DFT results

Crystal; Space group; Theory; Remark; E_form [eV atom⁻¹]
NbNi2Al3; #123; HSE06; doubtful: it includes the strain energy of another functional's geometry; -0.64
Sc2Pd2Sn; #127; PET-OMat-S (machine-learned potential); -; -0.87
Hf6Re2WPt3; #65; BEEF-vdW; -; -0.68
Pt6Ir4AlCo; #38; HSE06; "not the ground state; doubtful"; -0.23